Simulation summary

| compound | space group | functional | theoretical density [g cm⁻³] | energy above the convex hull of competing phases [meV/atom] | cohesive energy [eV atom⁻¹] |
|---|---|---|---|---|---|
| Zn(BF4)F | C2/c | r²SCAN+rVV10 | 3.53 | 2 | 4.65 |